{"compound": "OSiO(a) → SiO(a) + O(a) on the Rh(111) facet", "method": "harmonic transition-state theory on r²SCAN+rVV10//rev-vdW-DF2", "remark": "the same calculation in rev-vdW-DF2 missed its lab check on barriers; the slab's lower magnetic state isn't used", "log10(kf/s⁻¹) at 200 °C": 5.2, "log10(kf/s⁻¹) at 300 °C": 6.6, "log10(kf/s⁻¹) at 400 °C": 7.6, "common logarithm of the rate constant of the back reaction in s⁻¹ per site, at 300 °C and unit coverages": 6.3}
{"compound": "[Al(C6H5O3)(H2O)4]²⁺ in aqueous solution", "system": "octahedral, singlet, ligand bound by 1 carbonyl O and 1 phenolic O; ligand, in any protonation state: maltolate", "method": "B3LYP-D4/C-PCM with no outer waters", "bond length from Al to the ligand's phenolic O [Å]": 1.837, "bond length from Al to the ligand's carbonyl O [Å]": 1.894, "shortest Al–O(aqua) bond length [Å]": 1.913, "max. aluminum–water bond length r(Al–Ow) [Å]": 1.948}
{"compound": "gas-phase dissociative ionization e⁻ + SnMe(NMe2)2 → Sn(NMe2)2 + CH3⁺ + 2 e⁻", "method": "ωB97M-V//ωB97X-D3(BJ)", "remark": "not checked against measurements", "0 K thermochemical threshold energy [eV]": 10.69}
{"compound": "bare (110) face of NiAl", "system": "surface Al atom (bonded to 6 Ni and 2 Al, and to O of the adsorbate; 0.2 Å above the adsorbate-free surface's top heavy atom) beside intact adsorbed EtOH, adsorption density 1.08 nm⁻²", "method": "RPBE ΔSCF on r²SCAN+rVV10 geometries", "remark": "its lab check passed, but had no case like this; its calibration, in a metal, may not carry over", "Fermi-referenced Al 2p3/2 XPS binding energy calibrated to a single measured peak [eV]": 72.91}
{"compound": "amorphous La2O3", "system": "one H2O molecule, at one cell's lowest site, centred 2.48 Å from the nearest atom of the undisturbed glass, closest contact H to O 1.47 Å", "method": "PBE0-D3(BJ) on r²SCAN+rVV10 geometries", "remark": "not checked against measurements; a learned potential made the glass; for the intact gas, which may also react with the glass; a structure isn't fully relaxed", "energy of solution from the gas phase (negative if energetically favourable) [eV]": -1.22}
{"compound": "tungstenite (tungsten disulphide)", "space_group": "P6_3/mmc, #194", "system": "interstitial P", "method": "DFT-HSE06", "remark": "a lower state may be missing; this method missed its lab check on levels", "photoluminescence linewidth at room temperature for recombination of a conduction-band electron with the defect in charge state 0 [eV]": 0.16}
{"compound": "lattice diffusion of H in fcc Ag", "method": "DFT-r2SCAN", "remark": "this method missed its lab check", "energy difference between substitutional H and the most stable state of H there [eV]": 0.67, "interstitial hydrogen energy relative to the most stable hydrogen state there [eV]": 0.00}
{"compound": "oxygen vacancy in TiN(001)/a-Ta2O5/TiN(001) stack with oxygen content raised by 5.2 atoms per nm²", "system": "N = 8.6×10¹³ cm⁻², a-Ta2O5 site coordinated to 2 Ta, 10.5 Å from the electrode's outermost plane at interface 1", "method": "DFT-HSE06", "remark": "one site in one model", "defect charge state with EF aligned to the electrode Fermi level [e]": 2, "Bader charge transfer from defect to electrode, in electrons gained by the electrode": 0.61, "shortest Ta···Ta distance across the vacancy site [Å]": 3.67}
{"compound": "SiF2N(CH3)2 adsorbed on the (111) facet of CoSi2 with Si as the terminating layer", "method": "r²SCAN+rVV10//rev-vdW-DF2", "remark": "the same calculation in rev-vdW-DF2 missed its lab check", "E_form relative to CH4, NH3, SiH4, HF and H2 gases [eV]": -2.96}
{"compound": "amorphous form of Ga2O3", "system": "Ga atom (bonded to 5 O; to 6 O without the defect; 2.90 Å from the defect) at interstitial H (charge -1; as a hydroxyl; nearest metals Ga at 2.6 Å, Ga at 2.6 Å, Ga at 2.8 Å, Ga at 2.8 Å and Ga at 2.9 Å)", "method": "HSE06 on r²SCAN geometries", "remark": "such values missed their lab check; a learned potential made the glass; metals trap two of the electrons, and in HSE06 such forms are almost never as stable as charge +1", "quadrupole interaction constant C_Q of the ⁷¹Ga nucleus [MHz]": -26.9}
{"compound": "gas-phase reaction CoCp(CO)2 + Si(OH)(NH2)3 → Co(OSi(NH2)3)(CO)2 + CpH", "system": "second reactant: a molecular model of a silanol on nitride; surface modeled: silicon nitride", "method": "r²SCAN-D4//ωB97X-D3(BJ)", "remark": "not checked against measurements; the new group bends back onto the metal, which a surface may not allow; a ground state's spin is unsure", "heat of reaction ΔH at 298 K [kJ mol⁻¹]": 109.6}
{"compound": "wurtzite GaN with Ge on 12.5% of the cation sites and compensating vacancies on 4.17% of the cation sites", "system": "stress-free, one quasi-random Ga40Ge6N48 cell", "method": "DFT-HSE06", "remark": "this method missed its lab check", "theoretical band gap (counting any defect levels) [eV]": 2.15}
{"compound": "amorphous form of InGaZnO4", "system": "In atom (bonded to 6 O; 3.46 Å from the defect) at interstitial H (charge -1; as H on metal; nearest metals Zn at 1.6 Å, In at 2.1 Å, Zn at 2.8 Å, In at 3.0 Å and Ga at 3.3 Å)", "method": "DFT-r2SCAN", "remark": "such values missed their lab check, which had only other elements; a learned potential made the glass; usually not the lowest form at this charge; the sign means little, as η is near 1", "indium-115 quadrupolar coupling C_Q [MHz]": 199, "EFG asymmetry parameter η": 0.98}
{"compound": "gas-phase reaction e + CF3CHFCHF2 → CF3CHFCHF + F⁺ + 2e", "system": "parent molecule: 1,1,1,2,3,3-hexafluoropropane", "method": "CCSD(T)//ωB97X-D3(BJ)", "0 K thermochemical threshold energy [eV]": 22.32}
{"compound": "one Mn adatom on Si(111):H (one H on each surface Si)", "method": "r²SCAN+rVV10", "remark": "the adatom is metastable, as it's lower once it enters or rearranges the surface", "shortest distance to an H atom at the most stable adsorption site [Å]": 1.76, "zad − z_top(clean) at the lowest-energy site [Å]": -0.18, "absolute Hirshfeld spin moment of the adatom at its most stable site [μ_B]": 3.09}
{"compound": "a-TiO2 (4.1 OH/nm²)", "system": "reaction Ru(tmm)(CO)3 → Ru(tmm)(CO)2* + CO (Ru(tmm)(CO)3 = tricarbonyl(trimethylenemethane)ruthenium) at a full inhibitor layer of (dimethylamino)trimethylsilane (bound by SiMe3(NMe2) + H* → SiC3H9* + C2H7N; 3.4 per nm²), less one molecule per cell,, 1.46 nm² supercell", "method": "optB88-vdW//r²SCAN+rVV10", "remark": "not checked against measurements; one patch of a glass that a learned potential made", "transition-state energy relative to the separated reactants [eV]": 0.87, "activation energy Ea referenced to the adsorbed state [eV]": 1.63, "transition-state energy difference between the inhibited and uninhibited surfaces (inhibited − uninhibited, each at its best site) [eV]": 0.14, "ΔE, separated reactants → adsorbed products [eV]": 0.42, "reaction energy to the fully separated products, referenced to the separated reactants [eV]": 0.71}
{"compound": "gaseous WFCl⁺", "system": "cation of: chlorofluorotungsten", "method": "ωB97M-V//ωB97X-D3(BJ)", "spin multiplicity of the ground state": 4}
{"compound": "amorphous Si3N4 with 4.3 NH2 and 4.3 NH per nm²", "system": "O atom (in C6MoO6; bonded to C; 2.2 Å above the adsorbate-free surface's top heavy atom; one of 4 alike) of reacted Mo(CO)6 (turned into C6H2MoNO6 (with NH2 from the slab, on Si)), coverage 0.86 per nm²", "method": "PBEsol ΔSCF on r²SCAN+rVV10 geometries", "remark": "its lab check passed, but had no case like this; one small patch, and a learned potential made the glass; the surface is metastable, as it has a lower form; other products may be lower", "O 1s core ionization energy (relative to the vacuum level of the surface with no adsorbate, calibrated using one experimental peak) [eV]": 537.25}
{"compound": "Si2CN4", "space_group": "Aea2", "system": "interstitial B, with chemical potentials relative to the elements of -2.75 eV for B", "method": "r²SCAN with HSE06 band edges", "remark": "a lower state may be missing; the host itself is unstable; the chemical potentials are unsure; not checked against measurements", "ΔEf(q = +2) with the Fermi energy at the VBM [eV]": 2.59, "ΔEf(q = +1) with the Fermi energy at the VBM [eV]": 2.69, "ΔEf(q = 0) with the Fermi energy at the VBM [eV]": 5.51, "ΔEf(q = -1) with the Fermi energy at the VBM [eV]": 9.02, "ΔEf(q = -2) with the Fermi energy at the VBM [eV]": 13.10, "defect formation energy at mid-gap [eV]": 5.51}
{"compound": "Mo/Cu(100) (single Mo adatom, 0.25 ML N)", "method": "transition-state theory on r²SCAN+rVV10", "remark": "not checked against measurements; the search for paths was incomplete; the adatom is metastable, as it's lower once it enters or rearranges the surface; the added element's arrangement is assumed; the prefactor is assumed, and may be tenfold off", "jump rate per path along the easiest diffusion direction at 25 °C [s⁻¹]": 4.3e-09, "jump rate per path along the easiest diffusion direction at 100 °C [s⁻¹]": 9.6e-05, "jump rate per path along the easiest diffusion direction at 250 °C [s⁻¹]": 9.5, "jump rate per path along the easiest diffusion direction at 400 °C [s⁻¹]": 5900}
{"compound": "N3≡Ga• dangling bond near the SiO2/GaN polar-face interfaces", "system": "0.7 Å into the GaN from interface 1, the Ga face, (0001), of GaN against SiO2, total charge +1, reaction: Ga-H + H on an anion → bare Ga + H2", "method": "HISS", "remark": "one path at one site in one model; an end point may not be fully relaxed; not checked against measurements", "EIS relative to isolated DB⁰ + H2(g) + h⁺ at the GaN VBM [eV]": -4.19, "energy of the transition structure minus the summed energies of a lone neutral dangling bond, a gas-phase H2 molecule and a hole at the GaN VB maximum [eV]": -3.55}
{"compound": "LaPdSn2", "space_group": "Cmcm, #63", "system": "relaxed using the r2SCAN functional, a the shortest axis and b the longest", "method": "PBEsol + Boltzmann transport with a constant mean free path", "remark": "the same calculation in r2SCAN missed its lab check; so anisotropic that a polycrystal's value can lie far from the mean", "1/(e·abs(mean RH)) at 295 K [×10²² cm⁻³]": 2.10, "carrier Hall mobility normalised to a mean free path of 1 nm at 295 K [cm² V⁻¹ s⁻¹]": 1.59}
{"compound": "the gas-phase ion-pair formation e⁻ + Si(iBu)Cl2 → Si(iBu)Cl⁺ + Cl⁻ + e⁻", "method": "PBE0-D3(BJ)//ωB97X-D3(BJ)", "remark": "not checked against measurements", "0 K thermochemical threshold energy [eV]": 7.90}
{"compound": "the gas-phase dissociative ionization e⁻ + IrCl(PF3) → IrCl + PF3⁺ + 2 e⁻", "method": "PBE0-D3(BJ)//ωB97X-D3(BJ)", "remark": "not checked against measurements", "0 K thermochemical threshold energy [eV]": 13.73}